Computed values

A (010)-oriented surface of Ni2GaGe2 (Pmmn) (t_film = 8.2 Å) was studied in HSE06 (remark: doubtful: it includes the strain energy of another functional's geometry), where its surface energy σ equals 0.9 J m⁻².
Within r2SCAN, a (010)-oriented surface of PtNi5Al6 (Cmmm) (t_film = 6.2 Å) is found to have a WF of 4.8 eV.
Within PBEsol, a (100)-oriented surface of Ge2C (I-4m2) (t_film = 5.2 Å) is found to have a WF of 5.0 eV.
Neutral B_Al (site 2 of 3) in Al3BN2P2 (P3m1) (supercell size: 32 atoms, reference: pure elements) was studied in r2SCAN, where its formation energy equals 3.8 eV.
Within r2SCAN+D3(BJ), a (100)-oriented surface of Y3Pd2 (P4/mbm) (t_film = 3.8 Å) is found to have a computed band gap of 0.0 eV.
The (100) surface of ThCl4 (I41/a) (6.4 Å film) was studied in PBEsol (remark: doubtful: the cells may differ in a second way, such as a distortion that only some of them made, so their differences needn't come from the stated change), where its electron affinity χ equals 3.9 eV.
A (110)-oriented surface of Co3Al (Fm-3m) (t_film = 7.9 Å) was studied in HISS (remark: doubtful: it includes the strain energy of another functional's geometry), where its surface energy σ equals 1.7 J m⁻².
Within r2SCAN+D3(BJ), In_Mo in majindeite (Mg2Mo3O8) (1/6 substitution) is found to have a computed largest spacing between adjacent energy levels near the Fermi level of 0.418 eV and a computed E_LUMO − E_HOMO of 0.000 eV.
The (101) surface of LaRu2Sb2 (I4/mmm) (8.2 Å film) was studied in N12, where its WF equals 4.1 eV.
Within HSE06, Ca6La3AlGa2N3 (C2/m) is found to have a computed band gap of 0.0 eV.
Within HSE06, a neutral Au vacancy (next to 5 Au and 7 Cu) in Au5Cu7 (C2/m) (36-atom cell, Cu-rich) (remark: doubtful: it includes the strain energy of another functional's geometry) is found to have a formation energy of 0.8 eV.
Within r2SCAN, BaCu2O2 (I41/amd) is found to have a computed band gap of 1.6 eV.
TaNb2W3 (P4/mmm) was studied in HISS+SOC, where its computed band gap equals 0.0 eV.
Within r2SCAN, Cu_Fe in Rb2FeSe2O6 (R-3m) (1/4 substitution) is found to have a computed largest spacing between adjacent energy levels near the Fermi level of 0.951 eV and a computed E_LUMO − E_HOMO of 0.000 eV.
A (0001)-oriented surface of tricopper silicide (P63/mmc) (t_film = 6.1 Å) was studied in HSE06 (remark: doubtful), where its density of states within about 0.2 eV of the Fermi energy equals 0.270 states/eV per atom.
Within r2SCAN, a (100)-oriented surface of copper niobate (P-1) (t_film = 3.6 Å) (remark: not the ground state) is found to have an electron affinity χ of 5.3 eV.